Calculated properties

crystal & system & theory & remark & initial-state O 1s binding-energy shift (relative to its element's mean in the defect-free film) [eV] & initial-state O 1s binding-energy shift (relative to the same atom without the defect) [eV] \\
\hline
low-density a-InGaZnO$_{4}$ (ρ = 5.53 g/cm³) & O atom (bonded to 2 In and 3 Zn; to 1 In and 3 Zn without the defect; 3.14 Å from the defect) at interstitial H (charge -1; as H on metal; nearest metals Zn at 1.6 Å, Ga at 2.0 Å, Zn at 3.0 Å, Zn at 3.1 Å and In at 3.2 Å) & DFT (r2SCAN) & not checked against measurements; a learned potential made the glass; usually not the lowest form at this charge; without the cell's charged background, about 0.2 eV higher per unit of positive charge; with the core hole its sign may differ & -0.50 & -0.37 \\